DFT results

Pt2GeSi [Pmn2_1], (100) slab, 7.3 Å film by PBEsol (remark: doubtful: it includes the strain energy of another functional's geometry) -> surface energy per unit area 1.50 J m⁻²